Simulation summary

Formula, Theory, Remark, Dissociation energy at 0 K [eV]
gas-phase fragmentation of precursor ion [GaH3(AsH3)]⁻ (a loose complex) to product ion [GaH3]⁻ by neutral loss of AsH3, ωB97M-V//ωB97X-D3(BJ), not checked against measurements, 0.59